According to rev-vdW-DF2, the surface reaction Al(C2H5)3Cl* + ZrCl3* → Al(C2H5)2Cl* + Zr(C2H5)Cl3* on an Al-terminated (110) slab of D0_23 ZrAl3 (remark: this method missed its lab check; the saddle is only one stage's, and another may be higher; DFT didn't follow the whole path) has an activation barrier from the separately adsorbed reactants of 0.32 eV.

At the RPBE//rev-vdW-DF2 level, the reaction Ir(CH2CHCHCH2)(Cp)* + H* → Ir(CH2CHCHCH2)* + CpH* on Ir(211) precovered with 5.5 H per nm² (simulation cell of 1.82 nm² in the surface plane) (remark: the barrier may be far too high, as the path may not begin at the reactant's lowest pose; the barrier may be too low, as DFT didn't follow the whole path; a lower path may have been missed; DFT didn't follow the whole path; the saddle is mainly another motion than the bond's breaking) shows an activation barrier from the separately adsorbed reactants of 2.23 eV.

According to RPBE//rev-vdW-DF2, the reaction RhCp(CO)2* + H* → Rh(CO)2* + CpH* on Rh(100) (remark: an adsorbate's ring lies on the surface, and has nearly left its metal; the saddle is only one stage's, and another may be higher; DFT didn't follow the whole path) has an activation barrier from the separately adsorbed reactants of 0.87 eV.